Formula, Space group, Theory, Formation energy referenced to the P4/nmm phases of BaMgBi2 and CaMgBi2 [meV atom⁻¹]
Ba3CaMg4Bi8, "I4mm, tetragonal", DFT (PBEsol), 7.126